compound & symmetry & case & functional & remark & result \\
\hline
Lu2Ni2Al & Immm & (111) top surface, current in that plane and perpendicular to [1-10], single crystal with fully diffuse surfaces & r2SCAN + a Boltzmann size-effect model & not checked against measurements; its bulk resistivity comes from a calculation that missed its lab check & thin-film resistivity at 295 K (5 nm thick) 36.2 μΩ cm; thin-film resistivity at 295 K (10 nm thick) 29.3 μΩ cm; thin-film resistivity at 295 K (20 nm thick) 25.6 μΩ cm \\
WPt2 & Immm & averaged over orientations, single crystal with fully diffuse surfaces & PBEsol + a Boltzmann size-effect model & not checked against measurements; its bulk resistivity comes from a calculation that missed its lab check & thin-film resistivity at 295 K (5 nm thick) 31.9 μΩ cm; thin-film resistivity at 295 K (10 nm thick) 25.6 μΩ cm; thin-film resistivity at 295 K (20 nm thick) 22.2 μΩ cm; thin-film resistivity at 295 K (50 nm thick) 20.3 μΩ cm \\
D1a Ni₄W & - & single-crystalline, (110) top surface, in-plane current with I ⟂ [001], specularity parameter p = 0 at all surfaces & r2SCAN + a Boltzmann size-effect model & not checked against measurements; its bulk resistivity comes from a calculation that missed its lab check & thin-film resistivity at 295 K (5 nm thick) 47.0 μΩ cm; thin-film resistivity at 295 K (10 nm thick) 39.8 μΩ cm; thin-film resistivity at 295 K (20 nm thick) 36.1 μΩ cm \\
Nb5B6 & Cmmm & (101) top surface, current in that plane and perpendicular to [10-1], single crystal with fully diffuse surfaces, with the a axis shorter than b & r2SCAN + a Boltzmann size-effect model & not checked against measurements; its bulk resistivity comes from a calculation that missed its lab check & thin-film resistivity at 295 K (5 nm thick) 22.3 μΩ cm; thin-film resistivity at 295 K (10 nm thick) 17.3 μΩ cm; thin-film resistivity at 295 K (20 nm thick) 14.7 μΩ cm \\